Computed values

GW (G0W0@r2SCAN) gives rhombohedral Al₆O₁₂Te (space group R-3, no. 148) a calculated bandgap energy of 6.40 eV.
r²SCAN predicts that tetragonal BaGe₂Rh₂ (space group I4/mmm, no. 139) has a density of states N(E) averaged over approximately EF ± 0.2 eV of 0.250 states/eV per atom.
r2SCAN+SOC predicts that cubic BInTa₃ (space group Pm-3m, no. 221) has an E_f of -0.02 eV/atom.
MACE-MPA-0 (machine-learned potential) gives 1T-palladium diselenide (space group P-3m1, no. 164) (+2% [0001] uniaxial strain) an elastic strain energy of 0.749 meV per atom and a σ (uniaxial, tension positive) of 0.539 GPa.
MN15-L predicts that tetragonal Br₂Cl₄K₂Mn (space group I4/mmm, no. 139) has a magnetic moment per atom of 0.33 Bohr magnetons per atom.
PBEsol gives Cd3Zn3Se2Te4 (space group Cm) a V/N of 28.9 Å3/atom.
r²SCAN predicts that tetragonal Ba₃Hf₂S₇ (space group I4/mmm, no. 139) has an effective mass of electrons of 0.28 m₀.
PBEsol gives cubic Al₂La₆O (space group Fm-3m, no. 225) an E_f of -0.74 eV/atom.
rVV10 gives monoclinic ordered Sc₀.₅Ga₀.₅N (space group C2/m, no. 12) (remark: doubtful: it includes the strain energy of another functional's geometry) an E_f of -0.97 eV/atom.
PBEsol gives cubic CuIrSc₂ (space group Fm-3m, no. 225) an elastic tensor component C44 of 65.78 GPa, a ν (Hill average) of 0.341, a longitudinal wave velocity of the polycrystalline aggregate of 4.819 km s⁻¹, a transverse acoustic velocity vT in polycrystalline form of 2.367 km s⁻¹ and an elastic Debye temperature θD of 311.7 K.
GFN1-xTB (tight binding) gives rhombohedral ordered Sn₀.₁Ge₀.₃Si₀.₆ (space group R3m, no. 160) (ε_biax = +1.2% in the (0001) plane) (remark: doubtful: the gap is so narrow that the bands may be crossed or inverted) a calculated Eg (direct) of 0.095 eV.
PBEsol gives Ga4B2As5Sb (space group P3m1) a lowest ω_opt(Γ) (< 0 if imaginary) of 39.99 cm⁻¹.
HSEsol predicts that tetragonal Pt₄Ta (space group I4/m, no. 87) has a density of states N(E) averaged over approximately EF ± 0.2 eV of 0.703 states/eV per atom.
MACE-MPA-0 (machine-learned potential) gives rhombohedral BiCa₂NbO₆ (space group R-3, no. 148) a lowest ω_opt(Γ) (< 0 if imaginary) of 49.33 cm⁻¹.
PBEsol predicts that orthorhombic Ca₃Lu₂Ni₆Y (space group Cmmm, no. 65) has an E_f of -0.21 eV/atom.
HSEsol gives Cd5S3Te2 (space group Imm2) a calculated bandgap energy of 0.98 eV. Experimentally, CdS0.6Te0.4 (alloy) has an optical gap of 1.54 eV (film, direct allowed transition, Tauc plot).